Simulation summary

crystal	space group	case	functional	remark	magnetization M [μB per atom]	experiment
cubic MnCo	Pm-3m	-	v2-sregTM	-	2.02	-
SrFe2O6	P-31m	-	LDA+U	not the ground state	0.67	-
tetragonal LaGd2In3	P4/mmm	-	DFT-LDA	-	2.43	-
rhombohedral ZnRhF6	R-3	-	AM05	-	0.13	-
trigonal NbV2Au9	P-3m1	-	r2SCAN meta-GGA	-	0.80	-
ErScO2	R-3m	-	WC	-	0.67	-
FePt2Ni	P4/mmm	-2.25% uniaxial strain along [001], other dimensions held	rev-vdW-DF2	-	1.15	-
Zn3CoN	P4/mmm	+1% uniaxial strain along [001]	DFT-LDA	-	0.10	-
tetragonal Mn2NiGe	P4/mmm	-	r2SCAN meta-GGA	-	1.95	-
rhombohedral La2FeZnO6	R-3	at 5 GPa	PBEsol+SOC	-	0.20	-
triclinic MnAsSe4	P-1	-	DFT-LDA	-	0.39	-
MnTe	Cmc21	-	LDA (VWN)	-	0.00	-
Mn2AsPSe8	P-1	-	vdW-DF-cx	-	0.38	-
monoclinic Mn8C3N	C2/m	-	r2SCAN+rVV10	-	1.75	-
rhombohedral LaNiO3	R-3c	-	r2SCAN meta-GGA	-	0.20	-
tetragonal Ni2PtMn	P4/mmm	-	HSE06 hybrid DFT	-	1.54	-
L10 IrMn	-	+5.4% shear strain between [110] and [001]	HSE06 hybrid DFT	-	0.00	-
cubic GdFe2	Fd-3m	-	mTASK	not the ground state	3.73	saturation moment per atom = 1.2 μB (C15 Laves (MgCu2 type))
hexagonal MoCo3	P63/mmc	on the lattice of MoRh3	HSE06 hybrid DFT	-	1.78	-
monoclinic ordered Ni5Sn0.5Ge0.5	C2/m	-	DFT (PBEsol)	-	0.13	-
cubic Ba2IrZnO6	Fm-3m	+2% biaxial strain in the (001) plane	PBEsol+SOC	not the ground state	0.18	-
Co5IrNi3	P31m	-	AM05	-	1.10	-
PtNi5	P-6m2	-	PBEsol+SOC	-	0.60	-
rhombohedral KSmSe2	R-3m	-	DFT (PBEsol)	-	1.25	-